Computed values

La2ZnO4 (Cmce)
functional: HSE06
calculated band-gap energy: 3.12 eV

LaPr3Ga4O12 (Pm)
functional: HSE06
remark: 4f moments left out
magnetization M: 0.00 μB/atom